First-principles data

formula  system  theory  remark  Eb (positive = bound) vs. 2 isolated interstitial F atoms 4.8 Å into a-Al₂O₃, EF at the VBM of a-In₃GaZn₂O₈ [eV]  binding energy (positive if bound) relative to 2 separate atoms of interstitial F 4.8 Å into the amorphous Al₂O₃, Fermi level at mid-gap of amorphous In₃GaZn₂O₈ [eV]  energy gained by binding 2 separate interstitial F atoms from 4.8 Å into a-Al₂O₃ (positive if bound), EF at the bottom of the a-In₃GaZn₂O₈ conduction band [eV]
complex of one oxygen vacancy and 2 fluorine atoms near the a-Al₂O₃/a-In₃GaZn₂O₈ interface  within non-crystalline Al₂O₃, 0.4 Å from interface no. 2  HSE06  one site in one model; a nearby site is lower; a lower state of another sort isn't counted; includes a wider rearrangement of the stack; a lower structure may be missing; not checked against measurements  2.56  2.56  2.56